Simulation summary

When the reaction Ru(acac)3 → Ru(acac)2* + acac* (Ru(acac)3 = tris(acetylacetonato)ruthenium) on hydroxylated monoclinic ZrO2(-111) with 4.5 bridging OH nm⁻² (1.33 nm² supercell) is calculated with r2SCAN+rVV10 (remark: this method missed its lab check on barriers), the transition-state energy (relative to the separated reactants) is -0.50 eV. We ran optB88-vdW//r2SCAN+rVV10 on the reaction O-[C3H9Si]* + Ru(EtCp)2 → O-Ru(EtCp)* + [C3H9Si]EtCp (Ru(EtCp)2 = bis(ethylcyclopentadienyl)ruthenium) at a full inhibitor layer of (dimethylamino)trimethylsilane (bound by SiMe3(NMe2) + H* → SiC3H9* + C2H7N; 2.5 per nm²) on amorphous Si2N2O with 1.7 NH2, 3.4 OH and 3.4 NH per nm² (1.18 nm² cell) (remark: not checked against measurements; from a constrained structure, not a true saddle; its edge-sharing tetrahedra may be unusually reactive; one patch of a glass that a learned potential made; the slab has a lower form) and found that its transition-state energy (relative to the separated reactants) is 4.55 eV and its activation barrier (from the adsorbed state) is 5.42 eV.